aqueous [Bi(H2O2)(OH)(H2O)4]²⁺ (pentagonal pyramidal, singlet, ligand bound by 1 OH, protonated at O and coordinated O; ligand, in any protonation state: peroxide) was studied in B3LYP-D4/C-PCM with 12 explicit outer waters, where its mean bond length from Bi to the ligand's OH equals 2.700 Å, its d_avg(Bi–OH) equals 2.139 Å, its mean bond length ⟨Bi–Ow⟩ equals 2.492 Å, its nHB donated to outer-shell waters equals 10 and its number of hydrogen bonds accepted from outer-sphere water molecules equals 4.